Compound	Space group	System	Theory	Remark	Formation energy [eV]
ZrTiN2	P4/mmm	Va_N^{0}, site 1b at 0 0 0.5, N-rich	r2SCAN meta-GGA	-	2.98
CaFe3Ti4O12	Im-3	Va_Fe^{0}, Fe-rich	r²SCAN+U	-	1.92
Y3PtIn3Sn2	P-62m	Va_Pt^{0}, Pt-rich	r2SCAN meta-GGA	-	1.76
Tm2Pd2In	P4/mbm	Va_Pd^{0}, Pd-rich	r2SCAN meta-GGA	-	1.79
scheelite-type LuVO4	I4_1/a	Va_Lu^{0}, Lu-rich	r2SCAN meta-GGA	-	14.80
Rb2CuVS4	Fddd	Va_Rb^{0}, Rb-rich	r²SCAN+rVV10	-	3.80
Ba2AlNbO6	Fm-3m	Va_Ba^{0}, Ba-rich	r2SCAN meta-GGA	-	9.54
orthorhombic LaInO3	Pnma	Va_In^{0}, In-rich	r2SCAN meta-GGA	-	8.44
Heusler Co2MnGa	Fm-3m	neutral Ga vacancy, Ga-rich	r2SCAN meta-GGA	ends as Co on Ga's site beside a vacancy of Co	1.85
κ-Ga2O3	Pna2_1	Va_Ga^{0}, site 4a at 0.18 0.03 0, Ga-rich	r2SCAN meta-GGA	-	8.94
MgCd4S5	R3m	Va_Cd^{0}, site 3a at 0 0 0.8, Cd-rich	r²SCAN+rVV10	-	4.30
Ta3Ni2Si	Fd-3m	neutral Ni vacancy, Ni-rich	r2SCAN meta-GGA	-	2.34
SrBiS2F	P4/nmm	Va_S^{0}, site 2c at 0.25 0.25 0.39, S-rich	r²SCAN+rVV10	-	1.73
CeNi2Sb2	P4/nmm	neutral Ni vacancy, site 2a at 0.75 0.25 0, Ni-rich	r2SCAN meta-GGA	-	0.28
CoP	Pnma	neutral P vacancy, P-rich	r2SCAN meta-GGA	-	1.17
β-Fe2O3	-	Va_O^{0}, O-rich	r²SCAN+U	-	3.52